Crystal; Space group; Case; Method; Calculated energy gap [eV]
Sc3Hf2AlRh6; Immm; (010) biaxial strain, ε∥ = -3.6%, ε⊥ = 0; HSE; 0.00
Sn2Si7Ge; Cm; -; HSEsol; 0.70